DFT results

Compound, Symmetry, Theory, Basal-plane ρe-ph at room temperature [micro-ohm cm], ρph(300 K) along c [micro-ohm cm], Electron-phonon coupling constant λ, Electron mean free path at room temperature [nm]
NbPd3, P63/mmc, DFT (r2SCAN), 19.66, 44.49, 0.410, 9.090